pristine Pt(111), reaction Ru(tmm)(CO)3 → Ru(tmm)(CO)3* (between the inhibitors; Ru(tmm)(CO)3 = tricarbonyl(trimethylenemethane)ruthenium) at a full inhibitor layer of pyridine (bound by pyridine → C5H4N* + ½ H2; 4.2 per nm²), less one molecule per cell,, A = 1.67 nm², P = 10 Pa by transition-state theory on rev-vdW-DF2//r²SCAN+rVV10 (remark: not checked against measurements; from a constrained structure, not a true saddle; the inhibitors move aside, over an unknown barrier; the top may be a constrained point on the way into the layer; with estimated vibrations) => log10 of the rate constant of the reaction from the adsorbed state in s⁻¹ (250 °C) 1.9
AlN(0001), with NH2 on three in four of the top Al atoms and NH3 on the rest, carrying the product of Mo(cht)(CO)3 → Mo(cht)(CO)2* + CO, reaction Mo(cht)(CO)2* + H2 → Mo(cht)(CO)(H2)* + CO, A = 1.00 nm², P = 10 Pa by transition-state theory on HSE06-D3(BJ)//r²SCAN+rVV10 (remark: not checked against measurements; the ligand could probably leave far faster unaided; the polar slab has an unscreened field; with estimated vibrations) => log10 of the rate constant of the reaction from the adsorbed state in s⁻¹ (250 °C) -7.4
hydroxylated m-HfO2(-111) (2.3 terminal OH/nm², 2.3 bridging OH/nm²), reaction [C4H9S]* + MoO2Cl2 → Cl* + [C4H9S]MoO2Cl at a full inhibitor layer of butanethiol (bound by BuSH + OH* → C4H9S* + H2O; 3.8 per nm²), A = 1.31 nm², P = 10 Pa by transition-state theory on rev-vdW-DF2//r²SCAN+rVV10 (remark: not checked against measurements; a higher saddle may lie on the way; no saddle was found; the products lie above the transition state; with estimated vibrations) => log10 of the reaction probability per collision (400 °C) -1.5
model Ru native oxide: disordered RuO2 overlayer on Ru(0001), 3.8 OH per nm², bis(ethylcyclopentadienyl)ruthenium adsorbed on a full inhibitor layer of aniline (bound by aniline + OH* → C6H6N* + H2O; 3.8 per nm²), simulation cell cross-section 1.57 nm² by transition-state theory on r²SCAN+rVV10 (remark: not checked against measurements; one patch of a glass that a learned potential made; with estimated vibrations) => log10 of the prefactor of molecular desorption in s⁻¹ (250 °C) 18.2
pristine (100) surface of TiN, reaction Co(CO)3(NO) → Co(CO)3* + NO* at a full inhibitor layer of aniline (bound by aniline → C6H6N* + ½ H2; 4.5 per nm²), A = 1.78 nm², P = 10 Pa by transition-state theory on rev-vdW-DF2//r²SCAN+rVV10 (remark: not checked against measurements; a higher saddle may lie on the way; no saddle was found; the product can fall back, so it assumes a further step that takes 1 s; the products lie above the transition state; with estimated vibrations) => log10 of the net rate per site in s⁻¹, ignoring competing reactions (150 °C) -41.1, log10 of the net rate per site in s⁻¹, ignoring competing reactions (250 °C) -36.2, log10 of the net rate per site in s⁻¹, ignoring competing reactions (350 °C) -32.9
pristine W(110), reaction Mo(PhEt)2 → C16H19Mo* + H* (by C-H scission; Mo(PhEt)2 = bis(ethylbenzene)molybdenum) at a full inhibitor layer of aniline (bound by aniline → C6H6N* + ½ H2; 2.7 per nm²), A = 1.48 nm², P = 10 Pa by transition-state theory on optB88-vdW//r²SCAN+rVV10 (remark: not checked against measurements; with estimated vibrations) => Arrhenius activation energy of the reaction from the adsorbed state (250 °C) 1.04 eV, log10 of the rate constant of the reaction from the adsorbed state in s⁻¹ (250 °C) 1.6, log10 of the reverse rate constant in s⁻¹ (250 °C) 4.0
OH-terminated amorphous SiO2 (4.1 OH nm⁻²), reaction O-H* + RuCpEt(CO)2 → O-RuEt(CO)2* + CpH (RuCpEt(CO)2 = dicarbonyl(cyclopentadienyl)(ethyl)ruthenium) at a full inhibitor layer of acetic acid (bound by AcOH + OH* → C2H3O2* + H2O; 3.4 per nm²), A = 1.45 nm², P = 10 Pa by transition-state theory on optB88-vdW//r²SCAN+rVV10 (remark: not checked against measurements; one patch of a glass that a learned potential made; the slab has a lower form; with estimated vibrations) => Arrhenius activation energy of the reaction from the adsorbed state (250 °C) 2.30 eV, log10 of the rate constant of the reaction from the adsorbed state in s⁻¹ (250 °C) -10.2, log10 of the reverse rate constant in s⁻¹ (250 °C) 2.8, log10 of the reaction probability per collision (250 °C) -20.1
bare Mo(110), reaction C2H5O* → C2H5* + O* at a full inhibitor layer of ethanol (bound by EtOH → C2H5O* + ½ H2; 5.9 per nm²), 1.54 nm² cell by optB88-vdW//r²SCAN+rVV10 (remark: r2SCAN+rVV10 missed its lab check on layers' densities and losses; the reference surface relaxed to a lower form; the top and products are at different molecules of the layer) => activation barrier 0.81 eV
bare Co(0001), reaction [C2H3O2]* + CoCp2 → C5H5* + [C2H3O2]Co(C5H5)* (CoCp2 = bis(cyclopentadienyl)cobalt) at a full inhibitor layer of acetic acid (bound by AcOH → C2H3O2* + ½ H2; 6.8 per nm²), less one molecule per cell,, 1.47 nm² cell by rev-vdW-DF2//r²SCAN+rVV10 (remark: not checked against measurements) => reaction energy (from the separated reactants to the adsorbed products) 0.38 eV
hydroxylated monoclinic ZrO2(-111), with 4.5 bridging OH per nm², carrying the product of O-H* + RuCpEt(CO)2 → O-RuEt(CO)2* + CpH, reaction RuEt(CO)2* + H2 → RuH(CO)2* + C2H6, simulation cell cross-section 1.33 nm² by HSE06-D3(BJ)//r²SCAN+rVV10 (remark: not checked against measurements; a higher saddle may lie on the way; the reference surface relaxed to a lower form) => activation barrier (from the adsorbed state) 0.54 eV, transition-state energy (relative to the separated reactants) 0.43 eV
clean amorphous Al2O3, reaction Ru(tmm)(CO)3 → Ru(tmm)(CO)2* + CO (Ru(tmm)(CO)3 = tricarbonyl(trimethylenemethane)ruthenium), simulation cell cross-section 1.11 nm² by HSE06-D3(BJ)//r²SCAN+rVV10 (remark: not checked against measurements; one patch of a glass that a learned potential made) => reaction energy (from the separated reactants to the adsorbed products) -0.18 eV, reaction energy (from the separated reactants to the separated products) 0.04 eV, desorption energy of the gaseous product 0.22 eV
bare Cu(111), AlCl3 adsorbed on a full inhibitor layer of aniline (bound by aniline → C6H6N* + ½ H2; 5.4 per nm²), less one molecule per cell,, 1.48 nm² cell by r²SCAN+rVV10 (remark: not checked against measurements; it binds more strongly between the inhibitors) => molecular adsorption energy (negative if bound) -0.98 eV
pristine Ru(0001), RuO4 adsorbed on a full inhibitor layer of 1-octanethiol (bound by OctSH → C8H17S* + ½ H2; 5.7 per nm²), simulation cell cross-section 1.57 nm² by transition-state theory on r²SCAN+rVV10 (remark: not checked against measurements; it binds more strongly between the inhibitors; the adsorbed precursor is ionized, so this holds only at about one per cell; with estimated vibrations) => Arrhenius activation energy of molecular desorption (250 °C) 0.67 eV, log10 of the prefactor of molecular desorption in s⁻¹ (250 °C) 15.4, log10 of the rate constant of molecular desorption in s⁻¹ (150 °C) 7.4, log10 of the rate constant of molecular desorption in s⁻¹ (250 °C) 9.0, log10 of the rate constant of molecular desorption in s⁻¹ (350 °C) 10.0
hydroxylated hexagonal La2O3(0001), with 10.0 OH per nm², MoCl5 adsorbed, 1.20 nm² cell by optB88-vdW//r²SCAN+rVV10 (remark: not checked against measurements; includes a rearrangement of the surface; the slab has a lower form; the surface has many forms, and lower ones may exist) => molecular adsorption energy (negative if bound) -4.21 eV
Si0.5Ge0.5(100), with OH on each dimer's Si and H on its Ge, on alternate sides of the row, reaction Ge-H* + RuO4 → Ge-(RuO4·H)*, 1.22 nm² cell by rev-vdW-DF2//r²SCAN+rVV10 (remark: r2SCAN+rVV10 missed its lab check on barriers; its electronic state is in doubt; one random arrangement of the alloy) => transition-state energy (relative to the separated reactants) -0.69 eV
bare CoSi2(111), ending in a Si-Co-Si trilayer, reaction Hf(NMe2)4 → Hf(NMe2)3* + NMe2* (Hf(NMe2)4 = tetrakis(dimethylamido)hafnium) at a full inhibitor layer of (dimethylamino)trimethylsilane (bound by SiMe3(NMe2) → SiC5H14N* + H*; 2.7 per nm²), 1.10 nm² cell by optB88-vdW//r²SCAN+rVV10 (remark: not checked against measurements; a surface atom is drawn up, over an unknown barrier; from a constrained structure, not a true saddle) => transition-state energy (relative to the separated reactants) 3.27 eV, activation barrier (from the adsorbed state) 4.26 eV, shift of the transition-state energy by the inhibitor (inhibited less uninhibited surface, each at its best site) 5.79 eV
amorphous WO3 with 4.1 OH per nm² (a model of tungsten's native oxide), carrying the product of O-H* + MoOCl4 → O-MoOCl3* + HCl, reaction MoOCl3* + H2 → MoHOCl2* + HCl, 1.46 nm² cell, gas at 10 Pa by transition-state theory on rev-vdW-DF2//r²SCAN+rVV10 (remark: not checked against measurements; one patch of a glass that a learned potential made; the precursor's own reaction is doubtful; the reference surface relaxed to a lower form) => log10 of the net rate per site in s⁻¹, ignoring competing reactions (150 °C) -13.1, log10 of the net rate per site in s⁻¹, ignoring competing reactions (250 °C) -10.2, log10 of the net rate per site in s⁻¹, ignoring competing reactions (350 °C) -8.2, log10 of the net rate per site in s⁻¹, ignoring competing reactions (450 °C) -6.7
Ge(100)-(2×1), with one H on each dimer atom, MoO2Cl2 adsorbed, 1.28 nm² cell by rev-vdW-DF2//r²SCAN+rVV10 (remark: not checked against measurements) => molecular adsorption energy (negative if bound) -0.38 eV
amorphous MoO3 with 4.1 OH per nm² (a model of molybdenum's native oxide), reaction O-H* + RuCp2 → O-Ru(C5H5)* + CpH (RuCp2 = bis(cyclopentadienyl)ruthenium), 1.46 nm² cell by r²SCAN+rVV10 (remark: this method missed its lab check on barriers; from a constrained structure, not a true saddle; its electronic state is in doubt; one patch of a glass that a learned potential made) => transition-state energy (relative to the separated reactants) 1.07 eV
H-passivated Si(110) with a single H bonded to every outermost Si atom, reaction Si-H* + Ge2H6 → Si-GeH2(GeH3)* + H2, A = 1.25 nm², P = 10 Pa by transition-state theory on r²SCAN+rVV10 (remark: this method missed its lab check on sticking probabilities; a lower path may exist; with estimated vibrations) => log10 of the net rate per site in s⁻¹, ignoring competing reactions (150 °C) -26.4, log10 of the net rate per site in s⁻¹, ignoring competing reactions (250 °C) -21.1, log10 of the net rate per site in s⁻¹, ignoring competing reactions (350 °C) -17.5, log10 of the net rate per site in s⁻¹, ignoring competing reactions (450 °C) -14.8